Calculated properties

BiInSe(001) slab (space group Pnma) | HSE06, as a correction to r2SCAN+rVV10 | HSE06 ionisation potential (IP) 5.49 eV | E_vac − E_CBM (HSE06, most stable face) 4.47 eV